First-principles data

r²SCAN gives InTiO2 (space group C2/m) a cell volume per atom of 14 Å³ per atom.

GGA-PBEsol gives a (11-20)-oriented surface of Th2N2Se (space group P-3m1) (8.0 Å thick) a VBM depth below vacuum of 3.9 eV.

r²SCAN predicts that Ba2MnO4 (space group I4/mmm) (remark: not the ground state) has a cell parameter a of 3.934 angstrom, a length of lattice vector c of 13.23 angstrom, a crystal density of 6.384 g/cm³, a mean nearest-neighbour distance of 2.163 angstrom and a minimum distance between any two atoms of 1.912 angstrom.

r²SCAN+rVV10 gives HfNb3CN2 (space group Imm2) a cell volume per atom of 12 Å³ per atom.

vdW-DF3-opt1 gives hexagonal PdTe a DOS within ~0.4 eV of EF of 0.531 states/eV per atom.

GGA-PBEsol gives EuCuGa3 (space group I4mm) (remark: not the ground state) a ΔHf of -0.5 eV per atom.

r²SCAN gives the (010) surface of Ba6PN2 (space group C2/m) (4.1 Å film) a vacuum work function of 1.8 eV.

HSE03 gives CaAuCuGe2 (space group I-4m2) a DOS within ~0.2 eV of EF of 0.268 states/eV per atom.

HISS+SOC predicts that Sb substituting for N (site 2 of 2) in In2NP (space group Pmm2) (1 in 6) has a calculated E_LUMO − E_HOMO of 0.044 eV.

GGA-PBEsol gives a (110)-oriented surface of Cu3AsSe4 (space group Pmn21) (10.1 Å thick) a DOS within ~0.2 eV of EF of 0.570 states/eV per atom.

HSEsol predicts that a (101)-oriented surface of MgSc5Ir4 (space group P4/mmm) (12.3 Å thick) has a calculated E_gap of 0.0 eV.

PET-OMAD-S (machine-learned potential) gives a (001)-oriented surface of YMoN3 (space group C2/c) (5.8 Å thick) a surface energy per unit area of 1.3 J/m^2.

r²SCAN predicts that YPt2GaGe (space group P4/nmm) has a DOS within ~0.2 eV of EF of 0.518 states/eV per atom.

HSE gives an isolated sheet of GeBiGaTe4 (space group C2/m) (1-layer-thick film) a calculated E_gap of 0.0 eV.

HSE gives Zr2NbCN2 (space group P-3m1) a DOS within ~0.2 eV of EF of 0.263 states/eV per atom.

GGA-PBEsol gives Sr2ZrPbO6 (space group R3) a crystal density of 6.652 g/cm³, a mean nearest-neighbour distance of 2.168 angstrom, a cell parameter a of 5.875 angstrom, a length of lattice vector c of 14.27 angstrom and a mean nearest-neighbour (NN) distance of strontium for a coordination number of 6 of 2.627 angstrom.

GGA-PBEsol predicts that MoPtNi6 (space group Fmmm) has a cell volume per atom of 12 Å³ per atom.

HSE predicts that a (010)-oriented surface of CoSn4 (space group Ccce) (11.5 Å thick) (remark: doubtful) has a DOS within ~0.2 eV of EF of 0.375 states/eV per atom.

GGA-PBEsol gives a neutral H interstitial in TlYbS2 (space group R-3m) (28-atom cell) a DOS within ~0.4 eV of EF of 0.387 states/eV per atom.

HSEsol gives an isolated sheet of PtTeSe4 (space group P-1) (number of layers: 3) a VBM depth below vacuum of 5.5 eV.

r²SCAN gives a neutral C interstitial (C_i) in BaSr2Mg (space group C2/m) (32-atom supercell) a DOS within ~0.4 eV of EF of 1.084 states/eV per atom.

PET-OMat-S (machine-learned potential) gives NiAgIn2 (space group Imm2) a cell volume per atom of 19 Å³ per atom.

HSE gives the (100) surface of Ta4Cr (space group I4/m) (7.2 Å film) a vacuum work function of 4.0 eV.

rev-vdW-DF2 predicts that Pt-site Fe (FePt) (next to 3 Ca, 3 In, 1 La and 4 Pt) in CaLaPt4In2 (space group P-6m2) (site fraction 1/16) (remark: doubtful) has a total magnetic moment per cell of 1.926 Bohr magnetons.

HSE gives Sc3Ir6Al2Ga19 (space group P1) (long dopant–dopant distance) (remark: doubtful: it includes the strain energy of another functional's geometry) a defect–defect interaction energy (negative if attractive) of -0.255 eV.

EAM (force field) gives PtPd2Al (space group I4/mcm) (remark: doubtful) a bulk modulus B0 of 202 GPa.

HSE gives the (110) surface of Ir4Ni5 (space group I4/mmm) (22.0 Å film) a vacuum work function of 5.2 eV.

PET-MAD-S 1.6 (machine-learned potential) predicts that the (110) surface of Ru2PtCuAl2 (space group P4/mmm) (8.5 Å film) has a surface energy per unit area of 2.0 J/m^2.

r²SCAN+rVV10 predicts that Y2O (space group Fddd) has a DOS within ~0.4 eV of EF of 0.592 states/eV per atom.

SevenNet-l3i5 (machine-learned potential) gives KRuO3 (space group R-3m) an elastic stiffness c44 of 13.87 GPa, a Poisson's ratio (Voigt–Reuss–Hill average) of 0.363, a longitudinal wave speed cL in a polycrystal of 4.600 km s⁻¹, a polycrystalline transverse sound velocity of 2.131 km s⁻¹ and a Debye temperature derived from elastic moduli of 292.2 K.

r²SCAN+SOC gives RhTeS2 (space group R-3m) a cell volume per atom of 21 Å³ per atom.

LDA gives a neutral H interstitial (H_i) in Zr5Ti3N8 (space group P2/m) (32-atom host supercell, chemical potentials taken from the elemental phases) (remark: doubtful: it includes the strain energy of another functional's geometry) a formation enthalpy of 1.2 eV.